Task: estimate the MACE-MPA-0 (machine-learned potential) result for ZrCoHg (space group P6̄2m).
Answer: elastic constant C44 66.12 GPa, highest zone-centre vibration of the computed cell 212.7 cm⁻¹ and Poisson's ratio (Hill average) 0.391